We ran HSE06 on r2SCAN geometries on an O vacancy (charge +1; the missing O was bonded to 1 In, 1 Ga and 2 Zn; nearest metals Ga at 1.8 Å, In at 2.1 Å, Zn at 2.3 Å, Zn at 2.5 Å and In at 3.6 Å) in InGaZnO4 (amorphous, quench rate = 270 K/ps) (remark: not checked against measurements; a learned potential made the glass; this form is never the stable one in HSE06) and found that its square root of the second central moment of the full EPR spectrum due to In, Ga and H hyperfine interactions is 93.5 mT, its standard deviation of the full EPR spectrum due to In, Ga and H hyperfine splittings excluding the largest-contributing nucleus is 56.0 mT and its fractional spin participation ratio in a supercell of approximately 170 atoms is 0.048.